RPBE ΔSCF on r2SCAN+rVV10 geometries predicts that a surface Ir atom (bonded to H and 9 Ir; 1.2 Å below the adsorbate-free surface's top heavy atom; one of 3 alike) beside intact adsorbed Al(NMe2)3 on Ir(111), with a quarter layer of O in fcc hollows (2×2) (coverage 0.98 per nm²) (remark: its lab check passed, but had no case like this) has a BE(Ir 4f7/2) relative to the Fermi edge with single-line experimental calibration of 60.34 eV and an Ir 4f7/2 binding energy shift relative to the substrate peak of -0.47 eV.